First-principles data

| crystal | system | method | remark | log10 of the reverse rate constant in s⁻¹ at 300 °C, per site at unit coverages |
|---|---|---|---|---|
| dissociation of adsorbed MoO2Br2 into MoO2Br* and Br* on Si-terminated t-MoSi2(112) (tetragonal) | - | harmonic transition-state theory on optB88-vdW//rev-vdW-DF2 | the same calculation in rev-vdW-DF2 missed its lab check on barriers; the surface itself rearranges | 2.1 |
| ZnCl2* dissociation to ZnCl* + Cl* on Zn/Rh(111) with 11.9 Zn atoms/nm² | surface cell area 1.01 nm² | harmonic transition-state theory on r2SCAN+rVV10//rev-vdW-DF2 | the same calculation in rev-vdW-DF2 missed its lab check on clean surfaces' barriers; the surface itself rearranges; the layer rearranges into a higher form than its reference, and a lower one may exist; the slab's lower magnetic state isn't used | 13.1 |